DFT results

With PBE, we obtain for Co1 Fe1 K2 Se4 (C2, No. 5) (biaxially strained by -2.4% in the (001) plane) a maximum distance from Se to its first-shell neighbors of 2.330 Å and an out-of-plane strain normal to (001) of 0.900 %.
Calculations on S3 Se1 Sn2 (Cm, No. 8) (biaxially strained by +0.75% in the (100) plane) with PBE+D3(BJ) yield a maximum distance from Se to its first-shell neighbors of 2.704 Å and an out-of-plane strain normal to (100) of -0.758 %.
With PBEsol, we obtain for Fe2SeTe (Pmmn) (-0.8% uniaxial strain along [001]) a maximum distance from Se to its first-shell neighbors of 2.505 Å and a ⟨ε⊥⟩ of 0.189 %.
With PBE+D3(BJ), we obtain for Mo1 Se8 W3 (Imm2, No. 44) (biaxially strained by +0.5% in the (001) plane) a maximum distance from Se to its first-shell neighbors of 2.539 Å and an out-of-plane strain normal to (001) of -0.127 %.
Calculations on Pt1 Se4 Ta1 (C2/c, No. 15) (+1.5% uniaxial deformation along [010]) with PBE+D3(BJ) yield a maximum distance from Se to its first-shell neighbors of 2.668 Å and a ⟨ε⊥⟩ of -0.546 %.
With PBEsol, we obtain for Sc2ZrAs2Se2 (Pmmm) (+1.5% biaxial strain in the (010) plane) a maximum distance from Se to its first-shell neighbors of 2.723 Å and an out-of-plane strain normal to (010) of -0.390 %.
With rev-vdW-DF2, we obtain for Ge2 Se1 Sn2 Te3 (Pm, No. 6) (-0.75% uniaxial deformation along [100]) a maximum distance from Se to its first-shell neighbors of 2.838 Å and a ⟨ε⊥⟩ of 0.234 %.
With PBE, we obtain for Pb4 S3 Se1 (Cmmm, No. 65) (biaxially strained by -1.5% in the (001) plane) a maximum distance from Se to its first-shell neighbors of 3.062 Å and an out-of-plane strain normal to (001) of 1.143 %.
Calculations on Hg6 S2 Se1 Te3 (Cm, No. 8) (biaxially strained by +1% in the (001) plane) with LDA yield a maximum distance from Se to its first-shell neighbors of 2.696 Å and an out-of-plane strain normal to (001) of -1.230 %.
With PBE, we obtain for Nb2Se3 (P21/m) (-2.4% uniaxial strain along [100]) a maximum distance from Se to its first-shell neighbors of 2.920 Å and a ⟨ε⊥⟩ of 0.609 %.
With PBE, we obtain for CrVSe4 (Imma) (at 1 GPa) a maximum distance from Se to its first-shell neighbors of 2.500 Å and a relative volume variation of -2.370 %.
Calculations on Ge7 Se8 Sn1 (Cm, No. 8) (biaxially strained by +0.8% in the (001) plane) with r²SCAN+rVV10 yield a maximum distance from Se to its first-shell neighbors of 2.765 Å and an out-of-plane strain normal to (001) of -0.359 %.
With PBEsol, we obtain for Pb6 S5 Se1 (C2/m, No. 12) (at 8 GPa) a maximum distance from Se to its first-shell neighbors of 2.919 Å and a relative volume variation of -10.18 %.
With r²SCAN+D3(BJ), we obtain for Sb4 Se1 Te5 (P1, No. 1) a maximum distance from Se to its first-shell neighbors of 2.854 Å.
With PBE+D3(BJ), we obtain for antimony triselenide (Pnma, No. 62) (biaxially strained by +0.75% in the (100) plane) a maximum distance from Se to its first-shell neighbors of 2.799 Å and an out-of-plane strain normal to (100) of -0.676 %.
With PBE+D3(BJ), we obtain for In3 Sb3 Se1 Te8 (Cm, No. 8) (biaxially strained by -0.8% in the (001) plane) a maximum distance from Se to its first-shell neighbors of 2.745 Å and an out-of-plane strain normal to (001) of 1.056 %.
Calculations on Li4 O8 Se1 Te1 (Amm2, No. 38) (biaxially strained by -3% in the (001) plane) with PBEsol yield a maximum distance from Se to its first-shell neighbors of 1.683 Å and an out-of-plane strain normal to (001) of 3.035 %.
With r2SCAN, we obtain for Se10 Ta3 V1 (Amm2, No. 38) (at 1 GPa) a maximum distance from Se to its first-shell neighbors of 2.604 Å and a relative volume variation of -3.091 %.
With PBEsol, we obtain for C1 Se6 Sn2 (C222, No. 21) (at 1.5 GPa) a maximum distance from Se to its first-shell neighbors of 2.548 Å and a relative volume variation of -5.230 %.
With LDA, we obtain for Cd4 Hg1 Mg3 Se8 (Pm, No. 6) (biaxially strained by +2% in the (010) plane) a maximum distance from Se to its first-shell neighbors of 2.639 Å and an out-of-plane strain normal to (010) of -2.129 %.
With PBE, we obtain for Cu1 Ga1 S1 Se1 (Cc, No. 9) (biaxially strained by -2.4% in the (100) plane) a maximum distance from Se to its first-shell neighbors of 2.459 Å and an out-of-plane strain normal to (100) of 1.674 %.
With r2SCAN, we obtain for Ge1 Sc2 Se1 Te3 (Imm2, No. 44) a maximum distance from Se to its first-shell neighbors of 2.909 Å.
With r2SCAN, we obtain for Cd3SeTe2 (C222) (-1.5% biaxial strain in the (100) plane) a maximum distance from Se to its first-shell neighbors of 2.708 Å and an out-of-plane strain normal to (100) of 1.686 %.
With PBE, we obtain for Cd1 Se1 Te1 Zn1 (Pm, No. 6) (biaxially strained by +2% in the (001) plane) a maximum distance from Se to its first-shell neighbors of 2.705 Å and an out-of-plane strain normal to (001) of -1.696 %.
Calculations on Ba2YInSe5 (Cmc21) (+3% biaxial strain in the (001) plane) with r2SCAN yield a maximum distance from Se to its first-shell neighbors of 2.990 Å and an out-of-plane strain normal to (001) of -2.776 %.
Calculations on Ge3 Se1 Te2 (C2/m, No. 12) (at 2 GPa) with r2SCAN yield a maximum distance from Se to its first-shell neighbors of 2.835 Å and a relative volume variation of -3.310 %.
Calculations on Sn2SSe3 (P2/m) (+3.6% biaxial strain in the (001) plane) with PBE+D3(BJ) yield a maximum distance from Se to its first-shell neighbors of 2.761 Å and an out-of-plane strain normal to (001) of -4.613 %.
Calculations on Nb2 S1 Se7 W2 (Pm, No. 6) (biaxially strained by -1% in the (001) plane) with PBE+D3(BJ) yield a maximum distance from Se to its first-shell neighbors of 2.592 Å and an out-of-plane strain normal to (001) of 0.328 %.
Calculations on Sn4S5SeTe2 (Cm) (+3% biaxial strain in the (010) plane) with PBEsol yield a maximum distance from Se to its first-shell neighbors of 2.740 Å and an out-of-plane strain normal to (010) of -1.412 %.
Calculations on Ga1 Se1 Te1 Tl1 (Fmmm, No. 69) with PBEsol yield a maximum distance from Se to its first-shell neighbors of 2.457 Å.
Calculations on HfSn3Se8 (Cmmm) (at 1 GPa) with PBEsol yield a maximum distance from Se to its first-shell neighbors of 3.103 Å and a relative volume variation of -1.580 %.
With r2SCAN, we obtain for orthorhombic copper germanium selenide (biaxially strained by -0.5% in the (001) plane) a maximum distance from Se to its first-shell neighbors of 2.502 Å.